- hexagonal CdSe, structure relaxed with r2SCAN+rVV10: r2SCAN with spin-orbit coupling (remark: by independent particles and with the shift to HSE06's gap, at long wavelengths) optical index n 2.46, double refraction 0.0103 [lab value: refractive index 2.6 (300 K, near the band gap, on its long-wavelength side), size of the birefringence 0.0195 (single crystal, at 2600 nm)]